Calculations on the band of the rock of CH3 bonded to C (mixed with the C-C stretch of CH3 bonded to C; the 3rd highest in wavenumber of 4 such; 2 modes per cell) at the reacting site before the step O-AlMe(OiPr)* + H2O → O-Al(OH)(OiPr)* + CH4 (earlier: AlMe2(OiPr) monomer binds at O-H and loses Me as CH4) on amorphous InGaZnO4 surface carrying 6.9 × 10¹⁴ OH/cm² (A_cell = 1.2 nm²) with DFT (PBEsol) (remark: such values missed their lab check in r2SCAN+rVV10; one small patch, and a learned potential made the glass) yield an intensity-weighted band centre (harmonic) of 899 cm^-1.

Calculations on the band of the twist of CH2 bonded to two C (mixed with the twist of CH2 bonded to C and N; the higher in wavenumber of 2 such; one mode per cell) at the reacting site after the step O-H* + SiMe3(NC4H8) → O-SiMe2(NC4H8)* + CH4 on amorphous SiO2 surface carrying 4.1 × 10¹⁴ OH/cm² (A_cell = 1.5 nm²) with rev-vdW-DF2 (remark: such values missed their lab check in r2SCAN+rVV10; one small patch, and a learned potential made the glass; the product may have lower forms) yield a harmonic frequency of 1168 cm^-1.

Calculations on the band of the antisymmetric Ge-H stretch of GeH3 bonded to Ge (mixed with the antisymmetric Ge-H stretch of GeH3 bonded to Si; 2 modes per cell) at the reacting site after the step Ge2H6(g) → GeH3* + GeH3* (at the two atoms of one dimer (bare Si and bare Ge)) on otherwise H-covered Si(001)-2×1 (2.4 nm² cell) with r²SCAN+rVV10 (remark: the product may have lower forms) yield an intensity-weighted band centre (harmonic) of 2144 cm^-1, an anharmonic frequency (Morse estimate) of 2066 cm^-1 and a ν̃_harm with H replaced by ²H of 1529 cm^-1.

Calculations on the (Si_Ga–Vac_In) defect complex in CuAu-I ordered In0.5Ga0.5As (space group P-4m2) (In and Ga in alternate (001) planes (the real alloy is mostly random), charge 0, C1 symmetry, local vibrational mode: the 3rd highest of 3) with r2SCAN meta-GGA (remark: a nearby empty level may soften the modes too much) yield a harmonic vibrational frequency of 333 cm^-1, a harmonic vibrational frequency (64-site supercell, single k-point) of 330 cm^-1 and an ω_harm (defect ²⁸Si → ³⁰Si) of 324 cm^-1.

With r²SCAN+rVV10, we obtain for the band of the C-C stretch of CH bonded to two C and Hf (the lower in wavenumber of 2 such; one mode per cell) at the reacting site after the step N-H* + HfCp(NMe2)3 → N-Hf(C5H5)(NMe2)2* + HNMe2 on β-Si3N4(0001) with NH2 and NH coverages of 6.0 and 6.0 nm⁻² (A_cell = 1.5 nm²) (remark: such values missed their lab check in r2SCAN+rVV10; the product may have lower forms) a harmonic frequency of 1152 cm^-1 and a ν̃_harm with H replaced by ²H of 1093 cm^-1.

With DFT (PBEsol), we obtain for the band of the C-H stretch of CH2 bonded to C and Ga (the lower in wavenumber of 2 such; one mode per cell) at the reacting site after the step O-H* + GaEt3 → O-GaEt2* + C2H6 on hydroxylated monoclinic HfO2(-111), with 2.3 terminal OH and 2.3 bridging OH per nm² (1.3 nm² cell) (remark: such values missed their lab check in r2SCAN+rVV10; the product may have lower forms) a harmonic frequency of 2876 cm^-1.

With rev-vdW-DF2, we obtain for the band of the antisymmetric Ru-C stretch of CH bonded to two C and Ru (4 modes per cell) at the reacting site after the step RuCp2 → C10H9Ru* + H* (RuCp2 dissociates at a C-H bond of a ring) on Ir(111) with 0.25 ML of O in fcc hollows, (2×2) (A_cell = 1.0 nm²) (remark: such values missed their lab check in r2SCAN+rVV10; the product may have lower forms) an intensity-weighted band centre (harmonic) of 385 cm^-1.

With PBEsol at r²SCAN's lattice, we obtain for Ta on Zr's site next to interstitial H in monoclinic ZrO2 (space group P21/c) (charge -1, C1 symmetry, local vibrational mode: the highest of 3, mainly a stretch of Ta-H) a harmonic vibrational frequency of 1658 cm^-1.

Calculations on the band of the C-H stretch of CH2 bonded to C and two Ru (the higher in wavenumber of 2 such; 2 modes per cell) at the reacting site after the step Et* → CH2=CH2* + H* (earlier: Et is adsorbed alone) on bare Ru(0001) surface (A_cell = 1.0 nm²) with r²SCAN+rVV10 (remark: such values missed their lab check in r2SCAN+rVV10; the product may have lower forms) yield an intensity-weighted band centre (harmonic) of 3119 cm^-1, an anharmonic frequency (Morse estimate) of 2987 cm^-1 and a ν̃_harm with H replaced by ²H of 2300 cm^-1.

With HSE06 at r²SCAN's lattice, we obtain for the (Si_Y–O_i) defect complex in cubic Y2O3 (space group Ia-3) (charge -1, C1 symmetry, local vibrational mode: the highest of 5 found about its light atoms, mainly a stretch of Si-O) (remark: its lab check passed, but had no case like this) a harmonic vibrational frequency of 942 cm^-1.

With r²SCAN+rVV10, we obtain for the band of the symmetric C-H stretch of CH3 bonded to Al (2 modes per cell) at the reacting site after the step O-SiMe3* + AlMe3 → O-AlMe2* + SiMe4 (earlier: SiMe3(NMe2) binds at O-H and loses NMe2 as HNMe2) on hydroxylated α-Al2O3(0001), with 15.3 bridging OH per nm² (1.4 nm² cell) (remark: such values missed their lab check in r2SCAN+rVV10; the product may have lower forms) an intensity-weighted band centre (harmonic) of 2970 cm^-1, an anharmonic frequency (Morse estimate) of 2841 cm^-1 and a ν̃_harm with H replaced by ²H of 2137 cm^-1.

With PBEsol at r²SCAN's lattice, we obtain for a Si_In center in InP (charge +1, Td symmetry, local vibrational mode: the highest of 2 found about its light atoms, 3-fold degenerate) (remark: further local modes may be missing) a harmonic vibrational frequency (64-site supercell, single k-point) of 404 cm^-1.

Calculations on the band of the antisymmetric C-H stretch of CH2 bonded to C and Ru (2 modes per cell) at the reacting site after the step Ru(dmbd)(CO)3 → Ru(dmbd)(CO)2* + CO* (dmbd = 2,3-dimethylbutadiene) on bare Mo(110) surface (A_cell = 1.1 nm²) with DFT (PBEsol) (remark: such values missed their lab check in r2SCAN+rVV10; the product may have lower forms) yield an intensity-weighted band centre (harmonic) of 3111 cm^-1.

Calculations on the (P_Ge–Vac_Ge) defect complex in Ge (at the measured lattice, charge -3, C3v symmetry, local vibrational mode: the only one, 2-fold degenerate) with HSE06 hybrid DFT yield a harmonic vibrational frequency (64-site supercell, single k-point) of 348 cm^-1.

Calculations on the (Al_Ga–Be_i) defect complex in GaN (charge +2, Cs symmetry, local vibrational mode: the 4th highest of 10 found about its light atoms, mostly of atoms other than the defect's Be and Al) with r2SCAN meta-GGA (remark: further local modes may be missing; may lie within the host's longitudinal optical band) yield a harmonic vibrational frequency of 752 cm^-1.

Calculations on the band of the antisymmetric N-C stretch of CH3 bonded to N (mixed with the rock of CH3 bonded to N; one mode per cell) at the reacting site after the step SiMe3(NMe2) → SiMe3* + NMe2* on bare hexagonal La2O3(0001) (1.2 nm² cell) with r²SCAN+rVV10 (remark: such values missed their lab check in r2SCAN+rVV10; the product may have lower forms) yield a harmonic frequency of 1157 cm^-1.